## Ge(OMe)4 adsorbed on α-cristobalite SiO2(101) with 4.9 single silanols per nm², coverage 0.61 per nm², intact
r2SCAN+rVV10 results
shortest hydrogen bond (O-H···O, from the surface's H to the acceptor): 1.79 Å
largest change in C-O bond length on adsorption: 0.019 Å

## dicobalt hexacarbonyl tert-butylacetylene adsorbed on hydroxylated anatase TiO2(001), with 4.7 terminal OH per nm², not dissociated, surface concentration 0.78E14 cm-2
r2SCAN+rVV10 results
remark: the real surface's reconstruction is left out
shortest hydrogen bond (O-H···O, from the surface's H to the acceptor): 2.10 Å
largest change in Co-C bond length on adsorption: 0.015 Å

## aniline adsorbed on GaN(0001), with OH on three in four of the top Ga atoms and H2O on the rest, not dissociated, surface concentration 0.95E14 cm-2
r2SCAN+rVV10 results
remark: the slab has an unscreened polarization field; the surface is metastable, as it has a lower form; at best metastable, as a reacted form is lower in r2SCAN+rVV10
shortest hydrogen bond (O-H···N, from the surface's H to the acceptor): 1.82 Å
largest change in C-N bond length on adsorption: 0.012 Å

## bis(1-dimethylamino-2-methyl-2-propoxo)germanium adsorbed on hydroxylated α-Al2O3(0001), with 15.3 bridging OH per nm², coverage 0.73 per nm², intact
r2SCAN+rVV10 results
shortest hydrogen bond (O-H···O, from the surface's H to the acceptor): 1.79 Å
largest change in Ge-N bond length on adsorption: -0.072 Å
largest change in Ge-O bond length on adsorption: -0.028 Å
largest change in C-O bond length on adsorption: 0.018 Å